| compound | space group | method | remark | formation energy [eV per atom] |
|---|---|---|---|---|
| VMn₅Ga₄ | P4/mmm | DFT (LDA) | doubtful: it includes the strain energy of another functional's geometry | -0.07 |
| Co₂Al₃ | I4/mmm | DFT-HSE06 | doubtful: it includes the strain energy of another functional's geometry | -0.46 |
| Ba2SrLa4O9 | R3 | WC | doubtful: it includes the strain energy of another functional's geometry | -3.22 |
| CdZn2S3 | P31m | DFT-HSE06 | - | -0.89 |
| Pt₃Sb₂ | Ibam | DFT-PBEsol | - | -0.35 |
| NbVMoSi₂ | Cmmm | LAK | doubtful: it includes the strain energy of another functional's geometry | -0.47 |
| ZrCu₂Si₂ | I4/mmm | DFT-PBEsol | - | -0.55 |
| Ba₂LuScAu₂Te₆ | C2/m | AM05 | - | -1.16 |
| V₄Se₇S | P3m1 | MACE-MPA-0 (machine-learned potential) | doubtful: it includes the strain energy of another functional's geometry | -0.71 |
| V₃S₄ | C2/m | DFT-PBEsol | - | -1.12 |
| TiPdIn | P6̄2m | BEEF-vdW | - | -0.36 |
| Bi₃SbSe₈ | P1 | PET-MAD-S 1.6+D3(BJ) (machine-learned potential) | - | -0.31 |